First-principles data

Within r²SCAN ΔSCF on r²SCAN+rVV10 geometries, a surface Cu atom (bonded to H and 7 Cu; 0.1 Å above the adsorbate-free surface's top heavy atom) beside the adsorbed product of the step SiH4 → SiH3* + H* on clean (110) surface of copper (at a coverage of 0.93/nm²) (remark: its lab check passed, but had no case like this; the product may have lower forms) is found to have a core-level Cu 2p3/2 binding energy (from the Fermi level, calibrated to one measured line) of 932.58 eV, a core-level Cu 2p3/2 binding-energy shift (relative to the substrate's own line) of -0.22 eV, an initial-state part of the Cu 2p3/2 shift (relative to the substrate's own line) of -0.32 eV and a final-state (screening) part of the Cu 2p3/2 shift (relative to the substrate's own line) of 0.10 eV.